Q: What does PBE give for the (010) monoclinic Y$_2$AlSnSi$_2$ surface (C2/m) (t$_{film}$ = 6.2 Å)?
A: The electronic DOS in a window of about ±0.2 eV centered on the Fermi energy is 0.514 states/eV per atom.

Task: estimate the rev-vdW-DF2 result for the point defect Pt$_{\mathrm{Cu}}$ (6-fold site) in cubic LuCu$_5$ (F$\bar{4}$3m) (substitution level 1/20) (remark: doubtful: it includes the strain energy of another functional's geometry).
Answer: substitutional energy -1.15 eV

Q: What does PBEsol give for the (11$\bar{2}$0) trigonal Ge$_2$SiC surface (P3m1) (t$_{film}$ = 5.3 Å)?
A: The surface energy per unit area is 0.71 J/m².

Q: What does PBEsol+D3 give for monoclinic Mg$_9$Te$_8$S (Cm) (middle pair) (remark: doubtful: it includes the strain energy of another functional's geometry)?
A: The E(pair) − E(isolated defects) is -0.097 eV.